First-principles data

crystal; case; method; length of the newly formed O–H bond in the product [Å]
α-cristobalite SiO2(101) with a surface fluorine density of 4.9 nm⁻²; "etch step (*O)SiF3 + H(g) → *OH + SiF3(g) (H• breaking the last Si-O back bond, from the O side; once the site has reacted with 2 HF), computational cell spanning 1.63 nm² in the surface plane"; r²SCAN+rVV10; 0.97